Simulation summary

LaSiF in Cmcm
functional: r2SCAN
bare Drude plasma energy: 2.08 eV
unscreened plasma energy (minimum over polarisation directions): 0.63 eV
lowest plasmon excitation energy: 0.63 eV
width of the transparent region above the plasmon frequency: 0.00 eV
total solar absorptance of an opaque surface: 61 %
daylight transmittance of a 10 nm film: 39 %

Sc3Pt2Ga9 in Immm
functional: r2SCAN
bare Drude plasma energy: 3.87 eV
unscreened plasma energy (minimum over polarisation directions): 2.53 eV
lowest plasmon excitation energy: 15.07 eV
total solar absorptance of an opaque surface: 42 %
daylight transmittance of a 10 nm film: 17 %
hyperbolic bandwidth: 0.00 eV

FeNiP in I-4m2
functional: r2SCAN
bare Drude plasma energy: 2.59 eV
unscreened plasma energy (minimum over polarisation directions): 1.63 eV
lowest plasmon excitation energy: 21.52 eV
plasmonic quality factor −ε_1/ε_2 at 633 nm: 0.04
total solar absorptance of an opaque surface: 42 %
daylight transmittance of a 10 nm film: 22 %

Ti4As3 in I-43d
functional: r2SCAN
bare Drude plasma energy: 2.58 eV
lowest plasmon excitation energy: 19.95 eV
plasmonic quality factor −ε_1/ε_2 at 633 nm: 0.21
total solar absorptance of an opaque surface: 45 %
daylight transmittance of a 10 nm film: 36 %
average interband ε₂ between 800 and 2500 nm: 41

Ni8Sn in I4/mmm
functional: r2SCAN
bare Drude plasma energy: 5.24 eV
lowest plasmon excitation energy: 12.21 eV
plasmonic quality factor −ε_1/ε_2 at 633 nm: 0.62
total solar absorptance of an opaque surface: 31 %
daylight transmittance of a 10 nm film: 24 %
hyperbolic bandwidth: 0.00 eV

Ca3Al11 in Immm
functional: r2SCAN
bare Drude plasma energy: 4.61 eV
unscreened plasma energy (minimum over polarisation directions): 3.91 eV
lowest plasmon excitation energy: 13.75 eV
plasmonic quality factor −ε_1/ε_2 at 633 nm: 0.10
total solar absorptance of an opaque surface: 32 %
daylight transmittance of a 10 nm film: 13 %

Zr3Ga in I4/mmm
functional: r2SCAN
bare Drude plasma energy: 3.85 eV
unscreened plasma energy (minimum over polarisation directions): 2.63 eV
lowest plasmon excitation energy: 16.27 eV
total solar absorptance of an opaque surface: 39 %
daylight transmittance of a 10 nm film: 20 %
hyperbolic bandwidth: 0.00 eV

La2MgAu3Ga4 in P-4m2
functional: r2SCAN
bare Drude plasma energy: 4.79 eV
unscreened plasma energy (minimum over polarisation directions): 4.08 eV
lowest plasmon excitation energy: 13.05 eV
plasmonic quality factor −ε_1/ε_2 at 633 nm: 0.09
total solar absorptance of an opaque surface: 41 %
daylight transmittance of a 10 nm film: 28 %

Ca8MgPd2 in C2/m
functional: r2SCAN
bare Drude plasma energy: 2.84 eV
unscreened plasma energy (minimum over polarisation directions): 2.64 eV
lowest plasmon excitation energy: 8.97 eV
plasmonic quality factor −ε_1/ε_2 at 633 nm: 1.5
total solar absorptance of an opaque surface: 30 %
daylight transmittance of a 10 nm film: 56 %

RhPtZn in Pm
functional: r2SCAN
bare Drude plasma energy: 5.73 eV
unscreened plasma energy (minimum over polarisation directions): 4.79 eV
lowest plasmon excitation energy: 21.93 eV
plasmonic quality factor −ε_1/ε_2 at 633 nm: 0.67
total solar absorptance of an opaque surface: 29 %
daylight transmittance of a 10 nm film: 22 %

YRuRhSn in F-43m
functional: r2SCAN
bare Drude plasma energy: 2.09 eV
lowest plasmon excitation energy: 13.78 eV
total solar absorptance of an opaque surface: 48 %
daylight transmittance of a 10 nm film: 31 %
average interband ε₂ between 800 and 2500 nm: 36

Ni6ZnB2 in Immm
functional: r2SCAN
bare Drude plasma energy: 2.77 eV
unscreened plasma energy (minimum over polarisation directions): 2.42 eV
lowest plasmon excitation energy: 19.51 eV
plasmonic quality factor −ε_1/ε_2 at 633 nm: 0.30
total solar absorptance of an opaque surface: 35 %
daylight transmittance of a 10 nm film: 22 %